Calculated properties

Crystal	Case	Functional	Remark	Segregation energy from the same sort of site in bulk CuAl2 (negative if bound) at the most stable site [eV]
Ti substituting for Al at the (211) twin boundary in θ-CuAl2	1.36 solute atoms per nm²	RPBE	not checked against measurements; may include another fault beside the boundary	-0.54